According to r²SCAN+SOC, Ir2Fe (P-3m1) has a theoretical band gap of 0.00 eV.
At the hybrid DFT (HSE06) level, InSr2Ba (I4/mmm) shows a theoretical band gap of 0.00 eV.
At the HISS+SOC level, Ge3C5 (P1) (remark: doubtful) shows a theoretical band gap of 1.04 eV.
According to hybrid DFT (HSE06), Zn4Bi2IBr (I-4) has a theoretical band gap of 0.81 eV.